1. ordered Ta0.4Nb0.6P [R-3m]: DFT-LDA formation energy -0.65 eV atom⁻¹
2. ordered Ga1.5Al0.5S3 [Cm]: DFT (PBE) formation energy -0.68 eV atom⁻¹
3. BaPd2P2 (barium palladium phosphide) [P4/mmm]: r2SCAN meta-GGA formation energy -0.90 eV atom⁻¹
4. LiBiO2 (lithium bismuth oxide) [P-6m2]: r2SCAN+D3(BJ) formation energy -1.45 eV atom⁻¹
5. ZrNiSi4 (zirconium nickel silicide) [R-3m]: MACE-MPA-0 (machine-learned potential) formation energy -0.38 eV atom⁻¹
6. Ga3As2Sb [P3m1]: DFT (PBEsol) formation energy -0.22 eV atom⁻¹
7. MgCuO2 (magnesium copper oxide) [Amm2]: DFT (PBE) formation energy -1.58 eV atom⁻¹
8. Nb3HfO8 (niobium hafnium oxide) [Imm2]: MACE-MPA-0 (machine-learned potential) formation energy -2.85 eV atom⁻¹
9. W2MoReS8 [P-6m2]: PET-OMat-S (machine-learned potential) (remark: doubtful: it includes the strain energy of another functional's geometry) formation energy -0.68 eV atom⁻¹
10. Zr2FePt3 intermetallic [R-3m]: DFT (PBEsol) (remark: doubtful) formation energy -0.69 eV atom⁻¹
11. Cs4VO4 (cesium vanadium oxide) [C2/c]: PBE+U formation energy -1.95 eV atom⁻¹
12. Nb2CAl MAX phase: MACE-MPA-0 (machine-learned potential) formation energy -0.57 eV atom⁻¹
13. PdCoSi2 (palladium cobalt silicide) [Pmc21]: RPBE (remark: doubtful: it includes the strain energy of another functional's geometry) formation energy -0.48 eV atom⁻¹
14. Be2CuH6 (beryllium copper hydride) [C222]: PET-MAD-S 1.6 (machine-learned potential) formation energy 0.20 eV atom⁻¹
15. K2Na2OBr2 [I4/mmm]: PBE+D3(BJ) formation energy -1.53 eV atom⁻¹
16. TaV3C4 (tantalum vanadium carbide) [Pm-3m]: AM05 formation energy -0.48 eV atom⁻¹
17. hexagonal BaVSe3 [P63/mmc], spins ferromagnetic: DFT (PBE) formation energy -1.21 eV atom⁻¹
18. ordered AlAs0.5Sb0.5 [R3m]: PET-MAD-S 1.6 (machine-learned potential) formation energy -0.40 eV atom⁻¹
19. Sc6AlN7 (scandium aluminum nitride) [R-3m]: DFT-LDA formation energy -2.27 eV atom⁻¹
20. ordered SnS1.25Se0.75 [Cm], Cm order with 46% unlike pairs: DFT-LDA formation energy -0.42 eV atom⁻¹
21. Au5Sn [R32]: DFT-LDA (remark: doubtful: it includes the strain energy of another functional's geometry) formation energy -0.07 eV atom⁻¹; vs expt.: formation enthalpy -34.8 kJ/mol (ζ′, hcp)
22. Ge2InGa3S8 [C222]: RPBE (remark: doubtful: it includes the strain energy of another functional's geometry) formation energy -0.21 eV atom⁻¹
23. CdMnSeTe [Cm]: DFT (PBE) (remark: doubtful: it includes the strain energy of another functional's geometry) formation energy -0.38 eV atom⁻¹
24. Zr2CSi [Pmmn]: LAK (remark: doubtful: it includes the strain energy of another functional's geometry) formation energy -0.66 eV atom⁻¹
25. Al8N5P3 [P3m1]: PBE+D3(BJ) formation energy -0.40 eV atom⁻¹
26. FeNi2 intermetallic [Cmmm]: DFT (PBE) formation energy -0.07 eV atom⁻¹
27. MoRe3 intermetallic [P63/mmc]: DFT (PBE) formation energy 0.13 eV atom⁻¹
28. LiTlSnSb2 (lithium thallium tin antimonide) [P-4m2]: DFT (PBE) formation energy -0.08 eV atom⁻¹
29. MoAu7 intermetallic [Im-3m]: revPBE formation energy 0.26 eV atom⁻¹
30. Au5FBr4 [I4/mmm]: SevenNet-0 (machine-learned potential) (remark: doubtful: it relaxed to a cell whose proportions differ from the given one's by over 8%) formation energy -0.06 eV atom⁻¹
31. BaSrRu2O6 (barium strontium ruthenium oxide) [P4/mmm]: DFT (PBE) formation energy -1.78 eV atom⁻¹
32. Bi-2212 (Bi2Sr2CaCu2O8) [I4/mmm]: PBE+D3(BJ) formation energy -1.74 eV atom⁻¹